Calculated properties

r²SCAN+rVV10 run on iridium nickel selenide IrNiSe₄ (space group C2/m, monoclinic), S_Se (next to 2 Ir and 1 Ni), 1-in-24 replacement (remark: doubtful: it includes the strain energy of another functional's geometry) finished: substitution energy E_sub = -0.18 eV
SevenNet-l3i5 (machine-learned potential) run on Ga4NAs2Sb (space group I-42m), O substituting for N, 1 in 4 finished: substitution energy E_sub = -2.03 eV
SevenNet-l3i5 (machine-learned potential) run on CaZrCu2 (space group P4/mmm), Sc substituting for Zr, 1 in 8 finished: substitution energy E_sub = -0.47 eV
PET-OMat-S+D3(BJ) (machine-learned potential) run on Sb₂SeTe₂ (space group P1̄, triclinic), I_Se (6-fold site), 1-in-6 replacement finished: substitution energy E_sub = 0.15 eV
PET-MAD-S 1.6 (machine-learned potential) run on wurtzite CdS (space group P6₃mc, hexagonal), Sn_Cd, 1-in-24 replacement finished: substitution energy E_sub = 1.62 eV
HSE06 hybrid DFT run on Cd₂Zn₄S₃Se₃ (space group Pm, monoclinic), Cl_Se (site 2 of 3), 1-in-6 replacement (remark: doubtful: it includes the strain energy of another functional's geometry) finished: substitution energy E_sub = 1.30 eV
HSE06 hybrid DFT run on platinum selenide PtSe₂ (space group R3̄m, rhombohedral), W_Pt, 1-in-8 replacement (remark: doubtful: it includes the strain energy of another functional's geometry) finished: substitution energy E_sub = 1.86 eV
r2SCAN meta-GGA run on Sc4InAlN6 (space group P2/m), Cd substituting for Al, 1 in 4 finished: substitution energy E_sub = 4.33 eV
HSE06 hybrid DFT run on CaIrO3 (space group P6322), Ga substituting for Ir, 1 in 6 finished: substitution energy E_sub = -2.28 eV
HSE06 hybrid DFT run on intermetallic IrCo₄Cu₃Al₈ (space group Pmm2, orthorhombic), Pd_Cu (next to 8 Al, 5 Cu and 1 Ir), 1-in-6 replacement (remark: doubtful) finished: substitution energy E_sub = -1.63 eV
HSE06 hybrid DFT run on intermetallic Hf₂Ir (space group Fd3̄m, cubic), Sc_Hf (6-fold site), 1-in-16 replacement (remark: doubtful: it includes the strain energy of another functional's geometry) finished: substitution energy E_sub = 0.19 eV
HSE06 hybrid DFT run on δ-Ni2Al3, Bi on the Al site (6-fold site), 1 in 18 (remark: doubtful: it includes the strain energy of another functional's geometry) finished: substitution energy E_sub = 2.45 eV
DFT (PBEsol) run on NbSeO₅ (space group P1, triclinic), Bi_Nb (6-fold site), 1-in-4 replacement finished: substitution energy E_sub = 6.94 eV
PET-OMat-S (machine-learned potential) run on SrFeGa4 (space group Pmma), Al substituting for Ga (4-fold site), 1 in 16 (remark: doubtful: a label or description may not fit the structure that was computed) finished: substitution energy E_sub = -0.10 eV
DFT (PBEsol) run on In₃PAs₂ (space group Pm, monoclinic), S_P (site 1 of 2), 1-in-4 replacement (remark: doubtful) finished: substitution energy E_sub = -0.18 eV
HSE06+D3(BJ) run on Hf₂TaS₅Te (space group P3m1, trigonal), Cl_S (site 4 of 5), 1-in-20 replacement finished: substitution energy E_sub = 0.27 eV
AM05 run on intermetallic Hf₄ZnGa (space group P4/mcc, tetragonal), Si_Ga, 1-in-4 replacement (remark: doubtful: it includes the strain energy of another functional's geometry) finished: substitution energy E_sub = -1.06 eV
HSE06 hybrid DFT run on magnesium cadmium telluride Mg₂CdTe₃ (space group Cc, monoclinic), Bi_Te (site 1 of 3), 1-in-18 replacement (remark: doubtful: it includes the strain energy of another functional's geometry) finished: substitution energy E_sub = 2.59 eV
MACE-MPA-0 (machine-learned potential) run on La6RuIr2Rh (space group R3), Hf substituting for La (site 2 of 2), 1 in 18 finished: substitution energy E_sub = 0.46 eV
DFT (PBEsol) run on lanthanum cobalt ruthenium germanide La₂Co₃RuGe₄ (space group C222, orthorhombic), Al_Co (site 2 of 3), 1-in-9 replacement finished: substitution energy E_sub = 0.28 eV
r²SCAN+D3(BJ) run on ZrTiSe4 (space group P2/m), Ge substituting for Se (next to 2 Ti and 1 Zr), 1 in 16 finished: substitution energy E_sub = 3.34 eV
MS0 run on β-BeO, Ru_Be, 1-in-16 replacement (remark: doubtful: it includes the strain energy of another functional's geometry) finished: substitution energy E_sub = 9.61 eV
DFT (PBEsol) run on manganese boride Mn₂B (space group I4/mcm, tetragonal), Mg_Mn, 1-in-16 replacement (remark: doubtful: the cells may be in different spin or electronic states, so their differences needn't come from the stated change) finished: substitution energy E_sub = 2.23 eV
optB88-vdW run on intermetallic Mg₃Y₄Ga (space group P4/mmm, tetragonal), Ag_Mg (next to 6 Mg and 8 Y), 1-in-12 replacement (remark: doubtful: it includes the strain energy of another functional's geometry) finished: substitution energy E_sub = -0.32 eV